Calculated properties

1. HfZrS4 (P-3m1), 1 + 1 superlattice: r2SCAN+D3(BJ) calculated electronic band gap 1.2 eV
2. Cd3SnSe2Te2 (R3m, No. 160), in the unit cell of SnGe3Se2Te2: rVV10 calculated electronic band gap 0.0 eV